DFT results

r2SCAN with HSE06 band edges run on largely disordered Pb3Ni gate electrode on a-HfSiO4, with 7 O/nm² at the interface (remark: a learned potential made the glass; doubtful) finished: barrier height ΦBp = 4.229 eV
r2SCAN with HSE06 band edges run on TaSi3 on amorphous ZrO2 (remark: a learned potential made the glass; doubtful) finished: barrier height ΦBp = 3.903 eV
r2SCAN+rVV10 with HSE06 band edges run on HfTe2(0001) [P-3m1]/TlI(010) [Cmcm] Schottky contact (remark: this method failed a lab check: a barrier's change between two metals on one substrate) finished: barrier height ΦBp = 0.49 eV
r2SCAN+rVV10 with HSE06 band edges run on I4/mcm CoSn2(110) on P4/nmm BiOF(001) (remark: this method failed a lab check: a barrier's change between two metals on one substrate) finished: barrier height ΦBp = 3.63 eV